Calculated properties

amorphous gallium-zinc oxide (2:1 Ga:Zn), O atom (neighbours Ga at 1.87 Å (which has 4 O), Ga at 1.93 Å (3 O), Zn at 2.09 Å (5 O), Zn at 2.16 Å (4 O); 2.83 Å from the defect) at an O vacancy (charge +1; the missing O was bonded to 2 Ga and 1 Zn; nearest metals Ga at 1.9 Å, Zn at 2.2 Å, Ga at 2.7 Å, Ga at 3.1 Å and Ga at 3.3 Å) | r²SCAN (remark: a learned potential made the glass; this form is never the stable one in HSE06) | l = 0 component of the spin population in the atom's PAW augmentation sphere 0.007 electrons | p spin population ρ$_{p}$ inside the atom's PAW sphere 0.047 electrons
α-Al$_{2}$O$_{3}$ in R$\bar{3}$c, substitutional Cr impurity at the Al site, charge +2, spin 1/2, about C1 symmetry, nucleus: Al with 6 O at 1.84 to 1.95 Å, 3.3 Å from the atom with the most spin | DD-PBE0 on HSE06 geometries | quadrupole coupling constant C$_{Q}$(²⁷Al) 3.10 MHz | spin-up minus spin-down electron count in the atom's Voronoi cell 0.003 electrons
reactant complex of the gas-phase ligand exchange Ni(dmap)2 + AlH3 → NiH(dmap) + AlH2(dmap), singlet; dmap: 1-dimethylamino-2-propoxide | ωB97X-D3(BJ) (remark: spin-contaminated) | ΔS with respect to the free reactants at 298 K and 1 bar -154.4 J/(mol K) | nickel–aluminum interatomic distance for the additional bond joining the reactants 2.76 Å | Mayer bond order of the additional Ni–Al bond between the two reactants 0.15 | total Hirshfeld charge of the reactant 1 fragment 0.28 e | first-reactant net spin population, absolute value 0.01
one Re atom on suspended single-layer 1H-WS$_{2}$ with a vacancy cluster of one W plus its six nearest-neighbour S atoms | r²SCAN+rVV10 (remark: not checked against measurements; the empty opening is metastable; the atom falls into the opening, which then holds it; leaving the opening costs more) | cross-layer diffusion barrier starting at the landing site 0.00 eV